formula  case  method  remark  distance from the attacked Ge to the leaving Ge [Å]  distance from the attacked Ge to the molecule's Cl [Å]  distance from the molecule's Cl to the transferred H [Å]  distance from the leaving Ge to the transferred H [Å]
glassy GeSe  reaction Ge-Ge + HCl → Ge-Cl + H-Ge of one molecule with one Ge-Ge bond, products, typical 2.47 Å Ge–Ge bond, attacked Ge bonded to 2 Se and 2 Ge, the Ge that leaves bonded to 2 Se and 2 Ge at 91°, 102° and 151° to the bond  r2SCAN+rVV10  a learned potential made the glass  3.20  2.25  2.80  1.61